{"compound": "Ba2FeRuO6", "space_group": "Fm-3m", "method": "PBEsol+U", "magnetic moment per atom [μB/atom]": 0.7}
{"compound": "In2SeS", "space_group": "P4/nmm", "system": "2 + 2 superlattice", "method": "DFT-HSE06", "density of states within about 0.4 eV of the Fermi energy [states/eV per atom]": 0.382}